formula, symmetry, case, method, remark, hole mass (harmonic mean over directions) [m_e]
Al2InP3, "P3m1, trigonal", 8 GPa, TASK, -, 0.362
bayerite AlH3O3, "P21/c, monoclinic", under biaxial strain of -1% in the (100) plane, PBE+D3(BJ), doubtful, 1.488
AlB2N3, "Cmc21, orthorhombic", "ε_biax = +1.6% in the (010) plane, all other strains zero", GGA-PBE, doubtful, 1.034
Ge3N8Si3, "Cc, monoclinic", strained +3.6% in shear between [001] and [010], GGA-PBEsol, doubtful, 1.487